DFT results

Calculations on a monoclinic S3Ta(20-1) slab in C2/m, monoclinic (terminated by S over S and Ta) with r2SCAN+rVV10 yield a work function of 4.53 eV.
Calculations on C_P in trigonal BaMg2P2 in P-3m1, trigonal with HSE06 hybrid DFT yield a transition level above valence band (+1/0) of 0.20 eV, a transition level below conduction band (+1/0) of 1.59 eV, a transition level above valence band (0/-1) of 0.76 eV and a transition level below conduction band (0/-1) of 1.02 eV.
Calculations on Cr on Li's site in Li4InAsO6 in C2 (site 2a at 0 0.67 0, in the growth that favours it most) with r2SCAN with HSE06 band edges yield a formation energy with Fermi level at valence band top (charge +5) of -6.04 eV, a formation energy with Fermi level at valence band top (charge +4) of -6.11 eV, a formation energy with Fermi level at valence band top (charge +3) of -5.38 eV, a formation energy with Fermi level at valence band top (charge +2) of -4.23 eV, a formation energy with Fermi level at valence band top (charge +1) of -0.92 eV and a formation energy with Fermi level at valence band top (charge 0) of 2.53 eV.
With r2SCAN+rVV10 with HSE06 band edges, we obtain for Cu_i in emplectite BiCuS2 (growth conditions most conducive to defect formation) a formation energy with Fermi level at valence band top (charge +1) of -0.01 eV, a formation energy with Fermi level at valence band top (charge 0) of 1.27 eV and a formation energy with Fermi level at valence band top (charge -1) of 3.02 eV.
Calculations on the V_Hf–W_Hf complex in baddeleyite-type HfO2 with PBE0 (remark: the host may rearrange around W_Hf–v_Hf(+1); W_Hf–v_Hf can rearrange into a lower defect; the host may rearrange around v_Hf(-1)) yield a binding energy (positive if they attract) (W_Hf(+2) + v_Hf(-1) → W_Hf–v_Hf(+1)) of 0.93 eV.
Calculations on interstitial La in LaB3O6 in C2/c with r2SCAN with HSE06 band edges yield an emission width at 300 K (hole capture at charge +2) of 0.65 eV.
With r2SCAN+rVV10, we obtain for rhombohedral Ag2Cl6Ir in R-3, rhombohedral a volume of 22.2 Å³/atom.
Calculations on V_O in monoclinic BaIn2O4 in P2_1/m, monoclinic (2e site (0.64, 0.25, 0.07)) with r2SCAN with HSE06 band edges (remark: further charges may be stable) yield an emission width at 300 K (hole capture at charge +1) of 0.56 eV.